Simulation summary

Mg3ZnSe4 (I-42m) was studied in DFT (r2SCAN), where its K0 equals 53 GPa.
Within r2SCAN+rVV10, Sc₄Sb₃S (R-3m, No. 166) is found to have a K0 of 78 GPa.
MgNiMn₃O₈ (R-3m, No. 166) was studied in r2SCAN+U, where its K0 equals 118 GPa.
ZrSbSe (Immm, No. 71) was studied in r2SCAN+rVV10, where its K0 equals 86 GPa.
CaCdO2 (R-3m) was studied in r2SCAN+rVV10, where its K0 equals 135 GPa.
RbInMo₆Se₆ (P-6, No. 174) was studied in DFT (r2SCAN), where its K0 equals 36 GPa.
Within r2SCAN+U, Gd2WO6 (P212121) is found to have a K0 of 142 GPa.
LuPt8 (I4/mmm) was studied in DFT (r2SCAN), where its K0 equals 236 GPa.